Calculated properties

Compound	System	Functional	Remark	Bader charge of the Hf atom [e]	Total Bader charge of the ligands [e]	Outward displacement of the Hf atom [Å]	Length of the Hf atom's shortest bond to the surface [Å]	Number of the Hf atom's remaining bonds to the surface
clean surface of amorphous HfO2	top Hf atom (originally bonded to 5 O) carrying 3 OCH3 (the surface has 3 H on its O atoms), surface area of 1.19 nm² per cell	r2SCAN+rVV10	one patch of a glass that a learned potential made	2.70	-2.06	0.28	1.96	4